Computed values

| compound | symmetry | system | method | remark | result |
|---|---|---|---|---|---|
| In2NP | Pmn21 | - | DFT (r2SCAN) | without LO-TO splitting | maximum zone-center phonon frequency (no LO-TO splitting) 509 cm^-1 |
| copper silver antimonide CuAgSb | #129 | - | DFT (PBEsol) | - | lowest ω_opt(Γ) (< 0 if imaginary) 62.94 cm^-1 |
| nickel oxide NiO | #166 | under uniaxial strain of -1% in the [1-100] direction | DFT (PBEsol) | - | average transverse strain 0.380 % |
| Lu2PdAg intermetallic | #123 | - | MACE-MPA-0 (machine-learned potential) | without LO-TO splitting | maximum zone-center phonon frequency (no LO-TO splitting) 93 cm^-1 |
| Pd3CuIn2 intermetallic | #123 | - | HSE12s | - | calculated band gap 0.00 eV |
| MgMo2Au3 intermetallic | #123 | - | MS-B86bl | - | DOS near E_F (about ±0.2 eV) 0.634 states/eV per atom |
| Hf2CrMn2Fe intermetallic | #12 | - | DFT (r2SCAN) | doubtful | DOS near E_F (about ±0.2 eV) 0.611 states/eV per atom; DOS spin polarization near E_F 33.80 %; maximum local spin moment 2.809 Bohr magnetons |
| scandium platinum fluoride ScPtF6 | #2 | - | DFT (PBEsol) | - | mean atomic volume 14.4 Å^3/atom |
| delafossite AgAlO2 | #166 | biaxially strained by +1.5% in the (10-10) plane, cell otherwise fixed | evGW0@PBEsol | - | calculated smallest valence-to-conduction band gap at the same k-point 4.041 eV |
| Mg2GeZnO4 | Pmm2 | on the lattice of Mg2SnZnO4 | hybrid DFT (HSE06) | - | calculated band gap 2.27 eV |
| Sc2RuAl | Fm-3m | - | DFT (r2SCAN) | - | electron-phonon coupling strength λ 0.314; average distance an electron travels between collisions at 300 K 6.768 nm |
| Fe2BiSbO8 | Immm | +2.4% uniaxial strain along [100], other dimensions held | DFT (r2SCAN) | without LO-TO splitting | maximum zone-center phonon frequency (no LO-TO splitting) 682 cm^-1 |